| compound | symmetry | system | theory | result |
|---|---|---|---|---|
| Sn₂Mn₅ScC₂ | I4/mmm | - | MACE-MPA-0 (machine-learned potential) | minimum optical phonon frequency ω_min at the Γ point (imaginary modes negative) 53.54 cm-1 |
| AlSc₂N₃ | Immm | - | GGA-PBE | minimum optical phonon frequency ω_min at the Γ point (imaginary modes negative) 42.18 cm-1; mean clamped-ion dielectric constant 9.159; mean long-wavelength refractive index 3.026 |
| TiGeO₄ | Cmmm | - | rigid-ion Morse (force field) | minimum optical phonon frequency ω_min at the Γ point (imaginary modes negative) 223.8 cm-1 |
| PdAu | R-3m | +2.4% biaxial strain in the (0001) plane, other dimensions held | PET-MAD-S 1.6 (machine-learned potential) | minimum optical phonon frequency ω_min at the Γ point (imaginary modes negative) 91.34 cm-1 |